DFT results

At the r2SCAN level, the 16 O atoms (those within 4 Å of the defect) at an O vacancy with one H 2.8 Å away (charge -1; as H on metal; the missing O was bonded to 1 Ga and 2 Zn; the metals nearest to the vacant site are Zn at 1.5 Å, Ga at 1.6 Å, Zn at 1.9 Å, Zn at 3.2 Å and Zn at 3.5 Å) in amorphous Ga-Zn oxide (Ga:Zn = 1:5) (remark: not checked against measurements; a learned potential made the glass; metals trap two of the electrons, and in HSE06 such forms are almost never as stable as charge +1; without the cell's charged background, about 0.2 eV higher per unit of positive charge) shows an initial-state contribution to the mean oxygen 1s binding-energy shift from the same atoms in the absence of the defect of -0.07 eV.